Simulation summary

Task: estimate the r2SCAN result for Cu2O5Zn3 (Imm2, #44).
Answer: net spin moment 0.2 μB/atom

Task: estimate the PBE+U result for Sr3V2O8 (R-3m).
Answer: net spin moment 0.0 μB/atom

Q: What does PBE give for Li2Cr3TeO8 (R-3m)?
A: The net spin moment is 0.6 μB/atom.

Task: estimate the PBE+U result for Cr2Li3O13Ti4 (C2/m, #12).
Answer: net spin moment 0.2 μB/atom

Task: estimate the rev-vdW-DF2 result for CoFe2V (P4/mmm, #123) (remark: doubtful).
Answer: net spin moment 1.1 μB/atom

Q: What does PBE give for CrAl3O6 (R3)?
A: The net spin moment is 0.3 μB/atom.

Q: What does LDA give for a two-dimensional structure of Br8CoZn3?
A: The net spin moment is 0.2 μB/atom.

Task: estimate the PBE result for CaO4SrV (I4mm, #107) (sheared by +6.75% between the [001] and [110] axes).
Answer: net spin moment 0.1 μB/atom